Simulation summary

- rhombohedral CCrHfN (R3m, no. 160): rSCAN (remark: not the ground state) magnetization M 0.66 Bohr magnetons per atom